Simulation summary

| Formula | Case | Method | Remark | Isotropic hyperfine coupling A_iso of the ⁷³Ge nucleus [MHz] | ⁷³Ge dipolar hyperfine constant T (A∥ = a_iso + 2T) [MHz] |
|---|---|---|---|---|---|
| hexagonal GeO2 | Al atom occupying a Ge lattice site, charge +1, spin 1, about C2 symmetry, nucleus: Ge with 4 O at 1.73 to 1.76 Å, 4.02 Å from the atom with the most spin, mean of 2 alike | r2SCAN on HSE06 geometries | the isotropic part lacks core polarization | 1.22 | -0.03 |